DFT results

When CdMg<sub>3</sub>O<sub>4</sub> in Cm, #8 is calculated with PBE, the formation energy is -2.22 eV atom⁻¹.